| Compound | Symmetry | Method | Density [g/cm³] | Energy above competing phases [meV/atom] | Cohesive energy [eV/atom] |
|---|---|---|---|---|---|
| MgZn3Te4 | I-42m | r²SCAN+rVV10 | 5.15 | 13 | 2.74 |